{"formula": "Ti2Ge", "sg": "P31m, trigonal", "case": "Al dopant on a Ge site (site 1 of 2), 1 in 9", "xc": "r2SCAN", "energy of substitution [eV]": 1.66}
{"formula": "CsKZnSn", "sg": "Amm2", "case": "Rb substituting for K, 1 in 8", "xc": "PBEsol", "energy of substitution [eV]": -0.03}
{"formula": "LaNi4Zn2", "sg": "I4/mmm, tetragonal", "case": "neutral antisite La on the Zn sublattice, 28-atom cell, from the pure elements", "xc": "HSE06", "remark": "doubtful: it includes the strain energy of another functional's geometry", "E_f [eV]": 1.59}
{"formula": "VNi2Ge", "sg": "P21/m", "case": "(010) surface, 3.8 Å film", "xc": "r2SCAN", "γ_surf [J m⁻²]": 1.78}
{"formula": "ZrIrPdAl", "sg": "F-43m, cubic", "case": "neutral antisite Zr on the Pd sublattice, 32-atom cell", "xc": "r²SCAN-L", "N(E) within ~0.4 eV of EF [states/eV per atom]": 0.617}
{"formula": "ordered Cd0.8Zn0.2S0.2Te0.8", "sg": "R3m, rhombohedral", "xc": "PBEsol", "average volume per atom [Å³/atom]": 30.9}
{"formula": "TaTiCo5Ru", "sg": "Pmm2, orthorhombic", "xc": "r²SCAN+rVV10", "remark": "doubtful: it includes the strain energy of another functional's geometry", "mixing enthalpy with respect to Pmm2 TaTiCo6 and Pmm2 TaTiRu6 [meV per atom]": 108.3}
{"formula": "ordered Rb0.5K0.5Mg3CdP3", "sg": "Fmm2, orthorhombic", "xc": "mBEEF", "remark": "doubtful", "harmonic average of the effective mass of holes over crystal directions [mₑ]": 0.918}
{"formula": "Ag2AuVS4", "sg": "I-42m, tetragonal", "xc": "r2SCAN", "cell length a [Å]": 5.602, "c [Å]": 11.16}
{"formula": "Zn2In2PNO2", "sg": "Pm", "xc": "LDA", "remark": "doubtful: it includes the strain energy of another functional's geometry", "mixing enthalpy with respect to Pmc21 ZnInNO and Pmc21 ZnInPO [meV per atom]": 66.24}
{"formula": "AlB3N2P2", "sg": "Cm, monoclinic", "xc": "SevenNet-0+D3(BJ) (machine-learned potential)", "Hill-averaged shear modulus GH [GPa]": 32.22, "aggregate Young's modulus Y (VRH) [GPa]": 84.46, "Poisson's ratio (Voigt–Reuss–Hill average)": 0.311}
{"formula": "TiAg4 (100) surface", "sg": "I4/m, tetragonal", "case": "9.6 Å film", "xc": "SevenNet-l3i5 (machine-learned potential)", "γ_surf [J m⁻²]": 1.26}
{"formula": "ordered CdS0.125Se0.375Te0.5", "sg": "P3m1, trigonal", "case": "As dopant on a Se site (site 2 of 3), 1 in 9", "xc": "r2SCAN", "energy of substitution [eV]": 2.00}
{"formula": "SrCuMnSe3 (110) surface", "sg": "Cmcm, orthorhombic", "case": "3.7 Å film", "xc": "r2SCAN", "largest single-site spin moment (m_max) [Bohr magnetons]": 4.088}
{"formula": "BaCo2F6 (11-20) surface", "sg": "P-31m, trigonal", "case": "10.6 Å film", "xc": "PBEsol", "VBM depth below vacuum [eV]": 4.85}
{"formula": "Ge3SeTe2 (11-20) surface", "sg": "P3m1, trigonal", "case": "6.1 Å film", "xc": "HSE06", "VBM depth below vacuum [eV]": 5.29}
{"formula": "YScCu2", "sg": "P4/mmm, tetragonal", "xc": "PET-OMat-S (machine-learned potential)", "Hill-averaged shear modulus GH [GPa]": 33.49, "aggregate Young's modulus Y (VRH) [GPa]": 87.74, "stiffness matrix element C11 [GPa]": 108.4, "stiffness matrix element C12 [GPa]": 59.16, "stiffness matrix element C13 [GPa]": 59.44, "stiffness matrix element C33 [GPa]": 120.7}
{"formula": "Ga4AlP3As2", "sg": "R3m", "case": "(11-20) surface, 5.9 Å film", "xc": "r2SCAN", "theoretical band gap [eV]": 0.66}
{"formula": "Y8GeAs3Te3", "sg": "R-3m, rhombohedral", "case": "neutral N interstitial, 30-atom cell, from the pure elements", "xc": "r2SCAN", "E_f [eV]": -1.93}
{"formula": "CaMg2MnSe4", "sg": "Fmmm, orthorhombic", "case": "Bi dopant on a Se site (next to 1 Ca, 4 Mg and 1 Mn), 1 in 16", "xc": "SCAN+rVV10", "remark": "doubtful: it includes the strain energy of another functional's geometry", "energy of substitution [eV]": 3.61}
{"formula": "FeSi-type RuGe", "case": "Zr dopant on a Ru site, 1 in 16", "xc": "rVV10", "remark": "doubtful: the moment doesn't fit the electron count, so bands are partly filled on this k-mesh", "total spin magnetic moment of the cell [Bohr magnetons]": 1.681, "largest single-site spin moment (m_max) [Bohr magnetons]": 0.239}
{"formula": "chalcopyrite CuAlTe2", "case": "Ti dopant on an Al site, 1 in 8", "xc": "r2SCAN", "cell length a [Å]": 6.040, "c [Å]": 12.07, "⟨dNN⟩ (dopant site, 4-fold coordination) [Å]": 2.699, "volume change per atom [%]": 0.466}
{"formula": "Sc2HfGe2", "sg": "P4/mbm, tetragonal", "xc": "AM05", "N(E) within ~0.2 eV of EF [states/eV per atom]": 0.913}
{"formula": "Ba2GeO2S2", "sg": "P21/m, monoclinic", "xc": "r2SCAN", "average volume per atom [Å³/atom]": 22.5}